When Ge substituting for Bi in KP2BiSe6 (P21) (1 in 4) is calculated with r²SCAN+rVV10 (remark: doubtful: it includes the strain energy of another functional's geometry), the substitution energy is 1.7 eV.